| compound | symmetry | theory | lowest optical phonon at the zone centre (negative if imaginary) [cm⁻¹] |
|---|---|---|---|
| CsLiO$_8$BrCl | No. 160 | MACE-MPA-0+D3(BJ) (machine-learned potential) | 29.00 |